Computed values

We ran B3LYP-D4/C-PCM with no outer waters on aqueous [ZrF3(OH)(H2O)4] (dodecahedral, singlet) and found that its shortest Zr–F bond length is 2.017 Å, its Zr–F bond length (max) is 2.022 Å, its Zr–O(hydroxide) bond distance is 2.048 Å, its min. Zr–water bond length is 2.422 Å and its longest Zr–OH2 bond length is 2.435 Å.

We ran B3LYP-D4/C-PCM with no outer waters on aqueous [ZrF3(OH)2(H2O)]⁻ (octahedral, singlet) and found that its shortest Zr–F bond length is 2.022 Å, its Zr–F bond length (max) is 2.043 Å, its minimum zirconium–oxygen bond length to an OH ligand is 2.017 Å, its longest Zr–OH bond length is 2.044 Å and its bond length R(Zr–OH₂) is 2.396 Å.

We ran B3LYP-D4/C-PCM with no outer waters on [ZrF5(H2O)]− in water (singlet state, octahedral geometry) and found that its shortest Zr–F bond length is 1.981 Å, its Zr–F bond length (max) is 2.017 Å and its bond length R(Zr–OH₂) is 2.325 Å.